Simulation summary

dissociative ionization of gaseous SbO(OH) into Sb(OH) + O⁺ + 2 e⁻ by electron impact / PBE0-D3(BJ)//ωB97X-D3(BJ) (remark: not checked against measurements) / thermochemical threshold at 0 K 18.43 eV
am-SiO2 with a surface OH concentration of 4.1 per nm², O atom (in Cl4HOSi2; bonded to H and Si; donating an H bond to O) of the adsorbed product of the step O-Si(SiCl3)Cl2* + H2O → O-Si(SiCl3)Cl(OH)* + HCl (earlier: Si2Cl6 binds at O-H and loses Cl as HCl; SiCl3 = trichlorosilyl), adsorbed at an areal density of 0.69/nm² / r2SCAN ΔSCF on r2SCAN+rVV10 geometries (remark: its lab check passed, but had no case like this; one small patch, and a learned potential made the glass; the surface is metastable, as it has a lower form; the product may have lower forms) / O 1s XPS binding energy referred to the vacuum level of the surface before adsorption and calibrated to a single measured peak 538.13 eV / O 1s BE shift from the substrate signal -0.08 eV / O 1s CLS in the initial-state approximation, relative to the substrate peak -0.29 eV / O 1s XPS shift due to final-state effects, measured from the substrate's own peak 0.21 eV